Calculated properties

crystal, symmetry, system, functional, remark, calculated electronic band gap [eV], experiment
Ag5 Pd4 (001), No. 139, 4.0 Å thin film, HSE06, -, 0.00, -
Cd2 I7 Tl3 (010), No. 55, 22.1 Å thin film, LDA, -, 1.66, -
padmaite (PdBiSe), -, "(001) facet, 6.4 Å thin film", MGGAC, -, 0.47, "bulk PdBiSe (P213): band gap 0 eV (a metal, no gap)"
B1 C3 Ga4 Zr8, No. 166, -, HSE06, -, 0.00, -
I5 In4 Rb1, -, "(100) film, ~11 Å slab cut parallel to the {310} planes of the cubic parent structure", HSEsol, -, 2.41, -
CdPbAsSb, Cc, -, PBEsol, -, 0.00, -
In1 La1 Ru1, No. 189, -, HISS, -, 0.00, -
Na2SrCoO4, I-4, -, r²SCAN, -, 0.60, -
As1 Mg1 Ru1 (10-10), No. 189, 11.6 Å thin film, HSE06, -, 0.00, -
K1 Pr1 S2 (11-20), No. 166, 4.1 Å thin film, HSE06, -, 3.91, -
Ba2SnBi2, Cmc21, "(100) surface, 4.7 Å film", r²SCAN, -, 1.22, -
layered perovskite Sr2RuO4, I4/mmm, "(100) surface, 3.8 Å film", HISS+SOC, doubtful, 1.42, -
NbAu2Zn3, P4/mmm, "(101) surface, 8.3 Å film", r²SCAN, -, 0.00, -
Cu1 Sb2 Yb1, -, "(100) film, approx. thickness 13 Å, Y instead of the outermost Yb", MS-B86bl, 4f levels left out, 0.00, -
Ir4 Ni1, No. 87, -, TM, -, 0.00, -
Ni4 Zn1, -, "(110) film, ~12 Å thick ({210} of the parent cubic lattice), outermost Ni replaced by Pt", HSE06, -, 0.00, -